| compound | symmetry | case | functional | remark | WF [eV] |
|---|---|---|---|---|---|
| Ta-Au-Cu compound TaAu2Cu | - | (110) film, approx. thickness 8 Å, Ag instead of the outermost Au | HSE06 | - | 4.09 |
| tetragonal yttrium scandium arsenide Y4ScAs5 (001) surface | I4/m, #87 | 8.5 Å thick film | PBEsol | - | 3.89 |
| tetragonal rhodium cobalt phosphide RhCoP (100) surface | P4/nmm, #129 | 19.2 Å thick film | r²SCAN | - | 4.96 |
| rhombohedral hafnium indium nitride Hf2InN (11-20) surface | R3m, #160 | 6.4 Å thick film | r²SCAN+SOC | - | 3.44 |
| tetragonal titanium molybdenum nitride Ti4MoN4 (100) surface | I4/m, #87 | 13.2 Å thick film | r²SCAN | - | 2.92 |
| InGeS3 | - | neutral In vacancy in a sheet, 30-atom cell | r²SCAN | doubtful | 5.60 |
| orthorhombic niobium palladium silicide NbPdSi (010) surface | Pnma, #62 | 5.6 Å thick film | HSE06 | - | 4.44 |
| orthorhombic Ti-Ta-Zn compound Ti2Ta2Zn (010) surface | Fmmm, #69 | 8.7 Å thick film | PBEsol | - | 4.47 |